DFT results

HSE06 on r2SCAN geometries gives an O atom (bonded to 2 Ga and 1 Zn at 1.78 to 2.00 Å) in amorphous Ga-Zn oxide (Ga:Zn = 1:5) (defect-free, quenched sample 1) (remark: such values missed their lab check; a learned potential made the glass) a quadrupole coupling C_Q of ¹⁷O of 5.33 MHz.
ωB97X-D3(BJ) gives gaseous GeHF3⁺ (doublet, cation of: trifluorogermane) a zero-point energy of 0.289 eV, a lowest harmonic wavenumber of 214 cm-1 and a highest harmonic wavenumber of 930 cm-1.
CCSD(T)//ωB97X-D3(BJ) predicts that the gas-phase dissociative electron attachment e⁻ + GeMe2(NH2)2 → GeMe2(NH2)⁻ + NH2 (remark: not checked against measurements) has a thermochemical threshold energy at 0 K of 2.52 eV.
ωB97M-V/SMD//B3LYP-D4 predicts that the second intermediate in the aqueous cleavage of the Si-Ge bond of SiHF2-GeH3 (a cluster model of SiGe) by HF (3 further explicit waters, etchant at 1 mol/L, associative path; at this point: with the bond broken and a new group on the center) has a Si-Ge Wiberg bond order (bond to the leaving group) of 0.04, an intrinsic atomic orbital charge on the central Si of 1.86 e and an intrinsic atomic orbital charge on the leaving Ge of -0.33 e.